Computed values

At the rev-vdW-DF2 level, cyclo[C(CCH)CCHCHCHCH]* → cyclo[C(C)CCHCHCHCH]* + CH* on the Mo(110) surface (remark: not checked against measurements) shows a reaction energy E_rxn, non-interacting separate adsorbates of -0.04 eV.
At the optB88-vdW//rev-vdW-DF2 level, cyclo[CH(CH2CH3)CH2CH2CH2CH2CH2]* + * → cyclo[C(CH2CH3)CH2CH2CH2CH2CH2]* + H* over Ru(10-15) (remark: not checked against measurements) shows a reaction energy E_rxn, non-interacting separate adsorbates of -0.15 eV.
At the HSE06-D3(BJ)//r2SCAN+rVV10 level, the etch step (*O)3ZrF + HF(g) → (*O)2ZrF2···*OH (HF adding across the Zr-O back bond; Zr in place of the reacting Si atom) on α-cristobalite SiO2(101) with 4.9 single silanols per nm² (1.63 nm² cell) (remark: not checked against measurements) shows an energy of the product state with respect to the non-interacting reactants of -0.78 eV and an energy of reaction from isolated reactants to product at the most favorable site sampled of -1.24 eV.